Computed values

Al$_{2}$Ga$_{2}$O$_{9}$Sb$_{2}$ [Pbam] was studied in DFT-r2SCAN, where its average on-site force constant of Ga equals 366 N/m, its average on-site force constant of Al equals 315 N/m, its average on-site force constant of Sb equals 307 N/m and its average on-site force constant of O equals 256 N/m.
Within DFT-r2SCAN, Li$_{4}$N$_{6}$Si$_{2}$Sr$_{3}$ [C2/m] is found to have an average on-site force constant of Li of 81 N/m, an average on-site force constant of Sr of 116 N/m, an average on-site force constant of Si of 496 N/m and an average on-site force constant of N of 232 N/m.
Ba$_{2}$F$_{2}$GeS$_{3}$ [Pnma] was studied in DFT-r2SCAN, where its average on-site force constant of Ba equals 95 N/m, its average on-site force constant of Ge equals 254 N/m, its average on-site force constant of S equals 123 N/m and its average on-site force constant of F equals 56 N/m.
Within DFT-r2SCAN, Ga$_{4}$O$_{8}$Sn [C2/m] is found to have an average on-site force constant of Ga of 319 N/m, an average on-site force constant of Sn of 461 N/m and an average on-site force constant of O of 255 N/m.
CrO$_{7}$P$_{2}$Tl [P2$_{1}$/c] was studied in r²SCAN+U, where its average on-site force constant of Tl equals 35 N/m, its average on-site force constant of Cr equals 364 N/m, its average on-site force constant of P equals 1003 N/m and its average on-site force constant of O equals 369 N/m.
BaO [P6$_{3}$/mmc] was studied in DFT-r2SCAN, where its average on-site force constant of Ba equals 89 N/m and its average on-site force constant of O equals 57 N/m.
Within DFT-r2SCAN, IrO$_{4}$Ru [Cmmm] is found to have an average on-site force constant of Ru of 515 N/m, an average on-site force constant of Ir of 652 N/m and an average on-site force constant of O of 294 N/m.
Within DFT-r2SCAN, PdP3O9 [P-1] is found to have an average on-site force constant of Pd of 421 N/m, an average on-site force constant of P of 972 N/m and an average on-site force constant of O of 383 N/m.
Within r²SCAN+rVV10, RbS$_{2}$Tb [R$\bar{3}$m] is found to have an average on-site force constant of Rb of 40 N/m, an average on-site force constant of Tb of 135 N/m and an average on-site force constant of S of 96 N/m.
Co(O2)F2 [P2/c] was studied in r²SCAN+U+rVV10, where its average on-site force constant of Co equals 217 N/m, its average on-site force constant of O equals 404 N/m and its average on-site force constant of F equals 120 N/m.
Within r²SCAN+U, Cs$_{2}$F$_{6}$FeTl [Fm$\bar{3}$m] is found to have an average on-site force constant of Cs of 26 N/m, an average on-site force constant of Tl of 51 N/m, an average on-site force constant of Fe of 329 N/m and an average on-site force constant of F of 78 N/m.
Within DFT-r2SCAN, H$_{4}$Na$_{3}$Pt [Cmcm] is found to have an average on-site force constant of Na of 33 N/m, an average on-site force constant of Pt of 329 N/m and an average on-site force constant of H of 87 N/m.
Within DFT-r2SCAN, HoN [Fm$\bar{3}$m] is found to have an average on-site force constant of Ho of 212 N/m and an average on-site force constant of N of 150 N/m.
Within r²SCAN+U, F$_{6}$Mg$_{2}$V [P4$_{2}$/mnm] is found to have an average on-site force constant of Mg of 192 N/m, an average on-site force constant of V of 269 N/m and an average on-site force constant of F of 127 N/m.
O$_{2}$TeY$_{2}$ [Fddd] was studied in DFT-r2SCAN, where its average on-site force constant of Y equals 180 N/m, its average on-site force constant of O equals 148 N/m and its average on-site force constant of Te equals 89 N/m.
K$_{2}$Cd(SeCN)$_{4}$·2H$_{2}$O [C2/c] was studied in r²SCAN+rVV10, where its average on-site force constant of Se equals 168 N/m.
Within DFT-r2SCAN, Al2S3 [Cc] is found to have an average on-site force constant of Al of 207 N/m and an average on-site force constant of S of 163 N/m.
Within DFT-r2SCAN, K$_{2}$MoO$_{9}$P$_{2}$ [C2/c] is found to have an average on-site force constant of K of 36 N/m, an average on-site force constant of Mo of 791 N/m, an average on-site force constant of P of 1013 N/m and an average on-site force constant of O of 344 N/m.
Within r²SCAN+rVV10, FrCmCl$_{4}$ [P$\bar{1}$] is found to have an average on-site force constant of Fr of 31 N/m, an averaged Cm onsite IFC of 149 N/m and an average on-site force constant of Cl of 60 N/m.
Within DFT-r2SCAN, WPt2 [Immm] is found to have an average on-site force constant of W of 197 N/m and an average on-site force constant of Pt of 224 N/m.
Within DFT-r2SCAN, Ir$_{4}$O$_{24}$Sr$_{11}$ [I4$_{1}$/a] is found to have an average on-site force constant of Sr of 103 N/m, an average on-site force constant of Ir of 742 N/m and an average on-site force constant of O of 173 N/m.
Within DFT-r2SCAN, AgO$_{6}$V$_{2}$ [P$\bar{1}$] is found to have an average on-site force constant of Ag of 177 N/m, an average on-site force constant of V of 519 N/m and an average on-site force constant of O of 225 N/m.
vacancy-ordered double perovskite Cs$_{2}$I$_{6}$Pd was studied in r²SCAN+rVV10, where its average on-site force constant of Cs equals 23 N/m, its average on-site force constant of Pd equals 190 N/m and its average on-site force constant of I equals 50 N/m.
Na$_{2}$Cd(SO$_{4}$)$_{2}$·2H$_{2}$O [P2$_{1}$/c] was studied in DFT-r2SCAN, where its average on-site force constant of Na equals 39 N/m, its average on-site force constant of Cd equals 147 N/m, its average on-site force constant of H equals 251 N/m, its average on-site force constant of S equals 1223 N/m and its average on-site force constant of O equals 391 N/m.